DFT results

K2BiF5 (space group Pnma, no. 62) | r2SCAN | high-frequency dielectric constant: 2.34 | ε_0 − ε_∞: 6.75 | refractive index: 1.53 | birefringence δ: 0.057 | reflectance in the transparent region below the gap: 0.044 | high-frequency polarizability α_∞: 10.2 Å³ per formula unit
Sr2Cu2CoO2Se2 (space group I4/mmm, no. 139) | r2SCAN and PBEsol+U | high-frequency dielectric constant: 8.00 | ε_0 − ε_∞: 11.1 | refractive index: 2.83 | birefringence δ: 0.032 | reflectance in the transparent region below the gap: 0.228 | high-frequency polarizability α_∞: 25.0 Å³ per formula unit
MgZnO2 (space group Pmc21) | r2SCAN | high-frequency dielectric constant: 3.39 | ε_0 − ε_∞: 3.65 | refractive index: 1.84 | birefringence δ: 0.029 | reflectance in the transparent region below the gap: 0.088 | high-frequency polarizability α_∞: 5.00 Å³ per formula unit
AuF4 (space group Fdd2, no. 43) | HSE06 | high-frequency dielectric constant: 3.92 | refractive index: 1.98 | birefringence δ: 0.410 | reflectance in the transparent region below the gap: 0.108 | high-frequency polarizability α_∞: 8.18 Å³ per formula unit
Fe3(O2)4(PO4)2 (space group P-1, no. 2) | HSE06 | high-frequency dielectric constant: 2.70 | refractive index: 1.64 | birefringence δ: 0.225 | reflectance in the transparent region below the gap: 0.059 | high-frequency polarizability α_∞: 24.7 Å³ per formula unit
NaCd4P3 (space group R-3m) | r2SCAN | high-frequency dielectric constant: 11.5 | ε_0 − ε_∞: 26.1 | refractive index: 3.40 | birefringence δ: 0.568 | reflectance in the transparent region below the gap: 0.297 | high-frequency polarizability α_∞: 33.9 Å³ per formula unit
SnGe2O4 (space group P42/mbc) | r2SCAN | high-frequency dielectric constant: 4.54 | ε_0 − ε_∞: 8.38 | refractive index: 2.13 | birefringence δ: 0.068 | reflectance in the transparent region below the gap: 0.130 | high-frequency polarizability α_∞: 13.6 Å³ per formula unit
Sr9Ni7O21 (space group R-3c, no. 167) | HSE06 | high-frequency dielectric constant: 4.72 | refractive index: 2.17 | birefringence δ: 0.358 | reflectance in the transparent region below the gap: 0.137 | high-frequency polarizability α_∞: 61.3 Å³ per formula unit
CsFeS2 (space group Immm, no. 71) | HSE06 | high-frequency dielectric constant: 4.43 | refractive index: 2.10 | birefringence δ: 0.497 | reflectance in the transparent region below the gap: 0.127 | high-frequency polarizability α_∞: 14.4 Å³ per formula unit
ZnBeTe2 (space group Cm) | HSE06 | high-frequency dielectric constant: 7.00 | refractive index: 2.65 | birefringence δ: 0.040 | reflectance in the transparent region below the gap: 0.204 | high-frequency polarizability α_∞: 16.0 Å³ per formula unit
Ca4GeP4 (space group P4_2/nmc, no. 137) | r2SCAN | high-frequency dielectric constant: 8.32 | ε_0 − ε_∞: 8.06 | refractive index: 2.88 | birefringence δ: 0.043 | reflectance in the transparent region below the gap: 0.235 | high-frequency polarizability α_∞: 36.1 Å³ per formula unit
YBr3 (space group R-3, no. 148) | r2SCAN and r2SCAN+rVV10 | high-frequency dielectric constant: 3.31 | ε_0 − ε_∞: 2.59 | refractive index: 1.82 | birefringence δ: 0.091 | reflectance in the transparent region below the gap: 0.085 | high-frequency polarizability α_∞: 14.2 Å³ per formula unit
AgCuF4 (space group P2_1/c, no. 14) | PBEsol+U | high-frequency dielectric constant: 3.59 | ε_0 − ε_∞: 3.36 | refractive index: 1.90 | birefringence δ: 0.268 | reflectance in the transparent region below the gap: 0.096 | high-frequency polarizability α_∞: 8.87 Å³ per formula unit
Na3NpO4(OH)2 (space group Fdd2) | r2SCAN | high-frequency dielectric constant: 2.87 | ε_0 − ε_∞: 6.50 | refractive index: 1.69 | birefringence δ: 0.051 | reflectance in the transparent region below the gap: 0.066 | high-frequency polarizability α_∞: 13.9 Å³ per formula unit
K3Lu(PO4)2 (space group P2_1/m, no. 11) | HSE06 | high-frequency dielectric constant: 2.55 | refractive index: 1.60 | birefringence δ: 0.037 | reflectance in the transparent region below the gap: 0.053 | high-frequency polarizability α_∞: 16.4 Å³ per formula unit
ZnNiMnO4 (space group P4_122, no. 91) | HSE06 | high-frequency dielectric constant: 5.16 | refractive index: 2.27 | birefringence δ: 0.018 | reflectance in the transparent region below the gap: 0.151 | high-frequency polarizability α_∞: 9.84 Å³ per formula unit
PrCuO2 (space group R-3m) | r2SCAN | high-frequency dielectric constant: 4.63 | ε_0 − ε_∞: 7.11 | refractive index: 2.15 | birefringence δ: 0.142 | reflectance in the transparent region below the gap: 0.134 | high-frequency polarizability α_∞: 9.25 Å³ per formula unit
AlV3O9 (space group C2/c, no. 15) | r2SCAN | high-frequency dielectric constant: 3.71 | ε_0 − ε_∞: 4.99 | refractive index: 1.93 | birefringence δ: 0.047 | reflectance in the transparent region below the gap: 0.100 | high-frequency polarizability α_∞: 21.4 Å³ per formula unit
BaPdWO6 (space group P312, no. 149) | HSE06 | high-frequency dielectric constant: 4.65 | refractive index: 2.16 | birefringence δ: 0.521 | reflectance in the transparent region below the gap: 0.134 | high-frequency polarizability α_∞: 17.9 Å³ per formula unit
BaMoO3 (space group Cm, no. 8) | HSE06 | high-frequency dielectric constant: 8.10 | refractive index: 2.85 | birefringence δ: 0.794 | reflectance in the transparent region below the gap: 0.230 | high-frequency polarizability α_∞: 12.2 Å³ per formula unit
monoclinic double perovskite Sr2CaMoO6 | r2SCAN | high-frequency dielectric constant: 4.29 | ε_0 − ε_∞: 18.4 | refractive index: 2.07 | birefringence δ: 0.022 | reflectance in the transparent region below the gap: 0.122 | high-frequency polarizability α_∞: 17.2 Å³ per formula unit
C4H8Cl2NpO3 (space group C2/c, no. 15) | r2SCAN+rVV10 and HSE06 | high-frequency dielectric constant: 2.82 | ε_0 − ε_∞: 2.49 | refractive index: 1.68 | birefringence δ: 0.190 | reflectance in the transparent region below the gap: 0.064 | high-frequency polarizability α_∞: 19.2 Å³ per formula unit
CaBe2N2 (space group I4/mcm, no. 140) | r2SCAN | high-frequency dielectric constant: 4.77 | ε_0 − ε_∞: 9.22 | refractive index: 2.19 | birefringence δ: 0.039 | reflectance in the transparent region below the gap: 0.138 | high-frequency polarizability α_∞: 6.97 Å³ per formula unit
CaTiN2 (space group P4/nmm, no. 129) | HSE06 | high-frequency dielectric constant: 6.59 | refractive index: 2.57 | birefringence δ: 0.058 | reflectance in the transparent region below the gap: 0.193 | high-frequency polarizability α_∞: 8.35 Å³ per formula unit
Bi2CoPdO6 (space group P21/c) | r2SCAN+U and HSE06 | high-frequency dielectric constant: 8.02 | ε_0 − ε_∞: 27.6 | refractive index: 2.83 | birefringence δ: 0.125 | reflectance in the transparent region below the gap: 0.229 | high-frequency polarizability α_∞: 20.6 Å³ per formula unit
Y6WO12 (space group R-3) | r2SCAN | high-frequency dielectric constant: 4.21 | ε_0 − ε_∞: 18.3 | refractive index: 2.05 | birefringence δ: 0.052 | reflectance in the transparent region below the gap: 0.119 | high-frequency polarizability α_∞: 31.7 Å³ per formula unit
KNaThF6 (space group P-3) | r2SCAN | high-frequency dielectric constant: 2.21 | ε_0 − ε_∞: 5.32 | refractive index: 1.49 | birefringence δ: 0.004 | reflectance in the transparent region below the gap: 0.038 | high-frequency polarizability α_∞: 9.25 Å³ per formula unit
BaCoRuO6 (space group P312, no. 149) | HSE06 | high-frequency dielectric constant: 7.17 | refractive index: 2.68 | birefringence δ: 0.950 | reflectance in the transparent region below the gap: 0.208 | high-frequency polarizability α_∞: 20.1 Å³ per formula unit
SrCuTeF (space group P4/nmm) | r2SCAN (remark: has imaginary modes) | high-frequency dielectric constant: 6.04 | ε_0 − ε_∞: 6.39 | refractive index: 2.46 | birefringence δ: 0.443 | reflectance in the transparent region below the gap: 0.178 | high-frequency polarizability α_∞: 12.4 Å³ per formula unit
Mg3Ni5O8 (space group R-3m) | HSE06 | high-frequency dielectric constant: 4.11 | refractive index: 2.03 | birefringence δ: 0.015 | reflectance in the transparent region below the gap: 0.115 | high-frequency polarizability α_∞: 17.9 Å³ per formula unit
Y2O2(CN2) (space group P6_3/mmc, no. 194) | r2SCAN | high-frequency dielectric constant: 3.80 | ε_0 − ε_∞: 7.13 | refractive index: 1.95 | birefringence δ: 0.285 | reflectance in the transparent region below the gap: 0.103 | high-frequency polarizability α_∞: 11.2 Å³ per formula unit
cubic GeTe | HSE06 | high-frequency dielectric constant: 66.7 | refractive index: 8.17 | birefringence δ: 0.000 | reflectance in the transparent region below the gap: 0.611 | high-frequency polarizability α_∞: 12.0 Å³ per formula unit [experimental value: GeTe (R3m): electronic permittivity = 36 (295 K), refractive index = 6]